Calculations on RuFe2Nb9 (space group C2/m, #12) with HSE06 yield a computed energy band gap of 0.0 eV.